Cs2Ge2Br3I3 (space group Pmmm) (1 GPa) was studied in HSE06@PBE, where its theoretical lowest direct bandgap equals 0.925 eV.
MnFePt6 (space group P4/mmm) (biaxially strained by +1.6% in the (100) plane, cell otherwise fixed) was studied in DFT (PBEsol), where its electronic DOS in a window of about ±0.2 eV centered on the Fermi energy equals 0.851 states/eV per atom, its spin polarization near E_F equals 0.90 %, its maximum site-projected spin moment equals 3.794 μ_B, its E_strained − E_unstrained equals 11.92 meV per atom and its mean in-plane normal stress in the tension-positive convention equals 8.088 GPa.
Within DFT (PBEsol), CaMgF4 (space group P4/mmm) is found to have a lattice parameter a of 3.656 Å, a cell parameter along the c axis of 5.245 Å, a volumetric mass density of 3.326 g/cm^3 and a mean nearest-neighbor separation of 2.217 Å.
bcc titanium was studied in DFT (PBEsol), where its electronic DOS in a window of about ±0.2 eV centered on the Fermi energy equals 2.150 states/eV per atom and its mean carrier speed at the Fermi energy equals 3.119 10⁵ m/s.
Within DFT (PBE), Lu2GaAlO6 (space group Cm) is found to have an enthalpy of formation of -2.8 eV per atom.
Nb2CN (space group P4/mmm) ([001]–[110] shear strain: +1.5%) was studied in PET-OMat-S (machine-learned potential), where its E_strained − E_unstrained equals 0.751 meV per atom and its τ_shear equals 1.442 GPa.
Within DFT (PBEsol), SmRuSi (space group P4/nmm) (biaxial ε_∥ = +1.6%, (001) plane) is found to have a relative change in the (001) interplanar spacing of -1.385 %.
Within DFT (PBE), Ca5Mn2Bi6 (space group Pbam) is found to have a net magnetization of 0.6 Bohr magnetons per atom.